Computed values

According to HSE06 ΔSCF on r²SCAN geometries, a Ga atom (with a share of the trapped electrons; neighbours O at 1.85, 1.90 and 1.93 Å; nearest metal In at 2.91 Å; 3.12 Å from the defect) at an O vacancy holding one H (charge -1; as H on metal; the missing O was bonded to 2 In and 1 Ga; nearest metals In at 1.9 Å, In at 2.5 Å, Ga at 3.1 Å, Ga at 3.7 Å and Ga at 3.8 Å) in InGaZnO4 with an amorphous structure (remark: not checked against measurements; a learned potential made the glass; it may ionize in a larger cell; metals trap two of the electrons, and in HSE06 such forms are almost never as stable as charge +1; without the cell's charged background, about 0.2 eV higher per unit of positive charge) has a Ga 2p BE shift vs. mean Ga BE of the defect-free film of -1.24 eV.